| compound | symmetry | case | method | remark | result |
|---|---|---|---|---|---|
| tetragonal Cs$_2$TeCl$_4$Br$_2$ (100) | I4/mmm | slab thickness = 11.3 Å | LDA | doubtful: it includes the strain energy of another functional's geometry | γ$_{surf}$ 0.15 J/m² |
| rhombohedral Ca$_2$LuSbO$_6$ | R$\bar{3}$ | neutral Ca vacancy ($\mathrm{V_{Ca}}$), supercell size: 40 atoms | r2SCAN | - | mean outward relaxation of the nearest neighbours around the defect 0.196 Å; maximum host-atom displacement 0.416 Å |